a Si dangling bond (backed by three Si) near the interface of Al2O3 on Si(001), 0.5 Å into the Si from interface 2, the lower (001) face of Si against Al2O3, total charge 0, reaction: among the atoms of Si• + HCl, a step that breaks O-H; RPBE (remark: one path at one site in one model; a more direct path may be much lower; more than one step, with one saddle converged; not checked against measurements); energy of the transition state relative to the neutral dangling bond alone and HCl in the gas: 1.35 eV
reaction CuH* + H* → Cu* + H2* on Al/Cu-terminated θ-CuAl2(101); r²SCAN+rVV10//rev-vdW-DF2 (remark: the same calculation in rev-vdW-DF2 missed its lab check; the saddle is only one stage's, and another may be higher; DFT didn't follow the whole path); activation barrier from the separately adsorbed reactants: 1.11 eV
amorphous Ga-Zn oxide (Ga:Zn = 1:2), Ga atom (bonded to 4 O at 1.81 to 1.87 Å), defect-free, quenched sample 3; r²SCAN with semicore states (remark: such values missed their lab check; a learned potential made the glass); quadrupole coupling C_Q of ⁷¹Ga: -15.9 MHz
bare GaAs(110), etch step (*As)2(*AsH)GaCl → the surface without it + GaCl(g) (GaCl leaving; once the site has reacted with 1 HCl), 1.35 nm² cell; r²SCAN+rVV10 (remark: not checked against measurements; a spin crossing wasn't calculated; it's only for a move to another site; the saddle may be that of another motion); overall barrier (largest rise from any state to a later one, desorption included): 2.89 eV
a-InZnO (In:Zn = 2:1), O atom (bonded to 2 In and 2 Zn; 3.68 Å from the defect) at an O vacancy (charge +2; the missing O was bonded to 3 In and 1 Zn; nearest metals Zn at 2.0 Å, In at 2.4 Å, In at 2.5 Å, In at 2.6 Å and In at 3.3 Å); HSE06 on r²SCAN geometries (remark: such values missed their lab check; a learned potential made the glass); quadrupole coupling C_Q of ¹⁷O: -1.25 MHz
amorphous 2:1:3 indium-gallium-zinc oxide, O atom (of a hydroxyl; neighbours Zn at 1.97 Å (which has 4 O), Zn at 1.97 Å (4 O), Zn at 2.10 Å (4 O); H at 0.986 Å; 0.99 Å from the defect) at interstitial H (charge +1; as a hydroxyl; nearest metals Zn at 2.4 Å, Zn at 2.5 Å, Zn at 2.6 Å, Ga at 2.9 Å and Zn at 3.2 Å), 1 eV broadening, energy scale calibrated to ZnO's measured peak; LAK with a full core hole on r²SCAN geometries (remark: not checked against measurements; a learned potential made the glass; includes a lasting rearrangement of the glass); peak cross-section of the O K-edge absorption (the only peak): 1.61 Mb
titanium disilicide (TiSi2) in Cmcm, Ga in an interstitial position; r²SCAN (remark: not checked against measurements; it pushes an atom of Si off its site); solution energy (against bulk Ga): 4.29 eV
intermediate in the aqueous cleavage of the Hf-O bond of Hf(OH)3-OY(OH)2(H2O) (a cluster model of doped or mixed HfO2) by F⁻, 3 further explicit waters, etchant at 1 mol/L, a path on which the metal first binds the new group; at this point: with the bond whole and a new group other than water on the metal; B3LYP-D4/C-PCM; angle between the new bond and the bond to the leaving group: 96 degrees
a-InZnO (In:Zn = 5:1), O atom (bonded to 4 In at 2.10 to 2.26 Å), defect-free, quenched sample 4; LAK on r²SCAN geometries (remark: such values missed their lab check; a learned potential made the glass); quadrupole coupling C_Q of ¹⁷O: 1.23 MHz
gas-phase silylation MoCp2Cl2 + SiH4 → Mo(SiH3)Cp2Cl + HCl; ωB97M-V//ωB97X-D3(BJ) (remark: not checked against measurements); reaction enthalpy at 298 K: 12.9 kJ/mol; Gibbs energy of reaction at 100 °C and 1 bar: 20.2 kJ/mol; Gibbs energy of reaction at 200 °C and 1 bar: 22.0 kJ/mol; Gibbs energy of reaction at 300 °C and 1 bar: 23.7 kJ/mol; Gibbs energy of reaction at 400 °C and 1 bar: 25.3 kJ/mol
polar orthorhombic (Pca21) Hf0.5Zr0.5O2 with Mg on 6.25% of the cation sites and compensating vacancies on 3.12% of the O sites, (111) film at +2% biaxial strain, one quasi-random Hf15Zr15Mg2O62 cell, uniform polarization reversal with the polar and spacer layers swapping roles; r²SCAN+rVV10; mean travel of the anions relative to the cations: 0.451 Å; effective charge of an anion over its travel: -1.98 e
TiH3Br + SiH4 → TiH4 + SiH3Br (gas-phase ligand exchange); ωB97X-D3(BJ); reaction entropy at 298 K and 1 bar: -1.6 J/(mol K); zero-point contribution to the reaction enthalpy: -3.8 kJ/mol